* GaFeMn₂(100) surface in No. 44: r2SCAN meta-GGA work function Φ 3.99 eV